Computed values

With G₀W₀@PBEsol, we obtain for BaOs4Sb12 [Im-3] (start: PBEsol) an inelastic lifetime τ of 2 eV electrons from PBEsol-based G0W0 of 12.9 fs, an electron inelastic mean free path at 2 eV (G0W0 on top of PBEsol) of 3.2 nm, a G0W0/PBEsol hot-hole lifetime at 2 eV of 4.0 fs, a hole inelastic mean free path at 2 eV (G0W0 on top of PBEsol) of 1.2 nm and an electron inelastic mean free path at 5 eV (G0W0 on top of PBEsol) of 1.5 nm.
With G₀W₀@PBEsol, we obtain for hexagonal Ru3Cr [P63/mmc, hexagonal] (start: PBEsol) an inelastic lifetime τ of 2 eV electrons from PBEsol-based G0W0 of 4.8 fs, an electron inelastic mean free path at 2 eV (G0W0 on top of PBEsol) of 1.5 nm, a G0W0/PBEsol hot-hole lifetime at 2 eV of 5.4 fs, a hole inelastic mean free path at 2 eV (G0W0 on top of PBEsol) of 1.4 nm and an electron inelastic mean free path at 5 eV (G0W0 on top of PBEsol) of 1.5 nm.
Calculations on LiCo2S4 [Fd-3m] (start: PBEsol) with G₀W₀@PBEsol yield an inelastic lifetime τ of 2 eV electrons from PBEsol-based G0W0 of 2.2 fs, an electron inelastic mean free path at 2 eV (G0W0 on top of PBEsol) of 0.5 nm, a G0W0/PBEsol hot-hole lifetime at 2 eV of 1.6 fs, a hole inelastic mean free path at 2 eV (G0W0 on top of PBEsol) of 0.4 nm and an electron inelastic mean free path at 5 eV (G0W0 on top of PBEsol) of 2.41 nm.
With G₀W₀@PBEsol, we obtain for Nb3Mo2 [I4/mmm] (start: PBEsol) an inelastic lifetime τ of 2 eV electrons from PBEsol-based G0W0 of 13.8 fs, an electron inelastic mean free path at 2 eV (G0W0 on top of PBEsol) of 7.3 nm, a G0W0/PBEsol hot-hole lifetime at 2 eV of 4.7 fs, a hole inelastic mean free path at 2 eV (G0W0 on top of PBEsol) of 1.4 nm and an electron inelastic mean free path at 5 eV (G0W0 on top of PBEsol) of 1.1 nm.
With G₀W₀@PBEsol, we obtain for half-Heusler CoVSb an inelastic lifetime τ of 2 eV electrons from PBEsol-based G0W0 of 1.7 fs, an electron inelastic mean free path at 2 eV (G0W0 on top of PBEsol) of 1.0 nm, an electron inelastic mean free path at 5 eV (G0W0 on top of PBEsol) of 1.0 nm, a G0W0/PBEsol hot-hole lifetime at 2 eV of 4.8 fs, a hole inelastic mean free path at 2 eV (G0W0 on top of PBEsol) of 0.6 nm and a λ_maj/λ_min for 2 eV electrons (G0W0/PBEsol) of 1.84.
Calculations on tetragonal Ir3Ti5 [P4/mmm, tetragonal] (start: PBEsol) with G₀W₀@PBEsol yield an inelastic lifetime τ of 2 eV electrons from PBEsol-based G0W0 of 3.8 fs, an electron inelastic mean free path at 2 eV (G0W0 on top of PBEsol) of 1.1 nm, a G0W0/PBEsol hot-hole lifetime at 2 eV of 6.8 fs, a hole inelastic mean free path at 2 eV (G0W0 on top of PBEsol) of 2.7 nm and an electron inelastic mean free path at 5 eV (G0W0 on top of PBEsol) of 0.7 nm.
Calculations on α-manganese monoarsenide [P63/mmc, hexagonal] with G₀W₀@PBEsol yield an inelastic lifetime τ of 2 eV electrons from PBEsol-based G0W0 of 2.2 fs, an electron inelastic mean free path at 2 eV (G0W0 on top of PBEsol) of 0.9 nm, an electron inelastic mean free path at 5 eV (G0W0 on top of PBEsol) of 1.5 nm, a G0W0/PBEsol hot-hole lifetime at 2 eV of 4.8 fs, a hole inelastic mean free path at 2 eV (G0W0 on top of PBEsol) of 1.1 nm and a λ_maj/λ_min for 2 eV electrons (G0W0/PBEsol) of 4.4.
With G₀W₀@PBEsol, we obtain for rhombohedral Y3Te2 [R-3m, rhombohedral] (start: PBEsol) an inelastic lifetime τ of 2 eV electrons from PBEsol-based G0W0 of 3.8 fs, an electron inelastic mean free path at 2 eV (G0W0 on top of PBEsol) of 1.2 nm, a G0W0/PBEsol hot-hole lifetime at 2 eV of 3.2 fs, a hole inelastic mean free path at 2 eV (G0W0 on top of PBEsol) of 1.0 nm and an electron inelastic mean free path at 5 eV (G0W0 on top of PBEsol) of 0.5 nm.
With G₀W₀@PBEsol, we obtain for cubic Fe7Ge [Fm-3m, cubic] an inelastic lifetime τ of 2 eV electrons from PBEsol-based G0W0 of 2.4 fs, an electron inelastic mean free path at 2 eV (G0W0 on top of PBEsol) of 0.7 nm, an electron inelastic mean free path at 5 eV (G0W0 on top of PBEsol) of 1.0 nm, a G0W0/PBEsol hot-hole lifetime at 2 eV of 2.5 fs, a hole inelastic mean free path at 2 eV (G0W0 on top of PBEsol) of 0.4 nm and a λ_maj/λ_min for 2 eV electrons (G0W0/PBEsol) of 15.8.
With G₀W₀@PBEsol, we obtain for WGe2 [I4/mmm] (start: PBEsol) an inelastic lifetime τ of 2 eV electrons from PBEsol-based G0W0 of 13.7 fs, an electron inelastic mean free path at 2 eV (G0W0 on top of PBEsol) of 7.7 nm, a G0W0/PBEsol hot-hole lifetime at 2 eV of 15.2 fs, a hole inelastic mean free path at 2 eV (G0W0 on top of PBEsol) of 5.7 nm and an electron inelastic mean free path at 5 eV (G0W0 on top of PBEsol) of 2.3 nm.
With G₀W₀@PBEsol, we obtain for rhombohedral In3Se2 [R-3m, rhombohedral] (start: PBEsol) an inelastic lifetime τ of 2 eV electrons from PBEsol-based G0W0 of 6.6 fs, an electron inelastic mean free path at 2 eV (G0W0 on top of PBEsol) of 3.1 nm, a G0W0/PBEsol hot-hole lifetime at 2 eV of 5.1 fs, a hole inelastic mean free path at 2 eV (G0W0 on top of PBEsol) of 2.4 nm and an electron inelastic mean free path at 5 eV (G0W0 on top of PBEsol) of 1.2 nm.
With G₀W₀@PBEsol, we obtain for tetragonal In4BiTe3 [I4/mmm, tetragonal] (start: PBEsol) an inelastic lifetime τ of 2 eV electrons from PBEsol-based G0W0 of 13.0 fs, an electron inelastic mean free path at 2 eV (G0W0 on top of PBEsol) of 10.1 nm, a G0W0/PBEsol hot-hole lifetime at 2 eV of 7.1 fs, a hole inelastic mean free path at 2 eV (G0W0 on top of PBEsol) of 4.7 nm and an electron inelastic mean free path at 5 eV (G0W0 on top of PBEsol) of 2.2 nm.
With G₀W₀@PBEsol, we obtain for CuAl2-type Ta2Ni [I4/mcm] (start: PBEsol) an inelastic lifetime τ of 2 eV electrons from PBEsol-based G0W0 of 5.0 fs, an electron inelastic mean free path at 2 eV (G0W0 on top of PBEsol) of 1.8 nm, a G0W0/PBEsol hot-hole lifetime at 2 eV of 5.1 fs, a hole inelastic mean free path at 2 eV (G0W0 on top of PBEsol) of 1.1 nm and an electron inelastic mean free path at 5 eV (G0W0 on top of PBEsol) of 0.5 nm.
With G₀W₀@PBEsol, we obtain for CaCu4Al8 [I4/mmm] (start: PBEsol) an inelastic lifetime τ of 2 eV electrons from PBEsol-based G0W0 of 12.9 fs, an electron inelastic mean free path at 2 eV (G0W0 on top of PBEsol) of 9.7 nm, a G0W0/PBEsol hot-hole lifetime at 2 eV of 14.8 fs, a hole inelastic mean free path at 2 eV (G0W0 on top of PBEsol) of 8.1 nm and an electron inelastic mean free path at 5 eV (G0W0 on top of PBEsol) of 1.3 nm.
With G₀W₀@PBEsol, we obtain for monoclinic Ir4Si5 [P21/m, monoclinic] (start: PBEsol) an inelastic lifetime τ of 2 eV electrons from PBEsol-based G0W0 of 15.5 fs, an electron inelastic mean free path at 2 eV (G0W0 on top of PBEsol) of 4.8 nm, a G0W0/PBEsol hot-hole lifetime at 2 eV of 9.4 fs, a hole inelastic mean free path at 2 eV (G0W0 on top of PBEsol) of 1.7 nm and an electron inelastic mean free path at 5 eV (G0W0 on top of PBEsol) of 1.5 nm.
Calculations on orthorhombic Mn3SiC [Cmcm, orthorhombic] with G₀W₀@PBEsol yield an inelastic lifetime τ of 2 eV electrons from PBEsol-based G0W0 of 3.4 fs, an electron inelastic mean free path at 2 eV (G0W0 on top of PBEsol) of 0.7 nm, an electron inelastic mean free path at 5 eV (G0W0 on top of PBEsol) of 0.5 nm, a G0W0/PBEsol hot-hole lifetime at 2 eV of 2.7 fs, a hole inelastic mean free path at 2 eV (G0W0 on top of PBEsol) of 0.5 nm and a λ_maj/λ_min for 2 eV electrons (G0W0/PBEsol) of 5.3.
Calculations on hexagonal Nb3MnS6 [P6322, hexagonal] with G₀W₀@PBEsol yield an inelastic lifetime τ of 2 eV electrons from PBEsol-based G0W0 of 5.4 fs, an electron inelastic mean free path at 2 eV (G0W0 on top of PBEsol) of 0.8 nm, an electron inelastic mean free path at 5 eV (G0W0 on top of PBEsol) of 0.7 nm, a G0W0/PBEsol hot-hole lifetime at 2 eV of 5.3 fs, a hole inelastic mean free path at 2 eV (G0W0 on top of PBEsol) of 0.9 nm and a λ_maj/λ_min for 2 eV electrons (G0W0/PBEsol) of 2.28.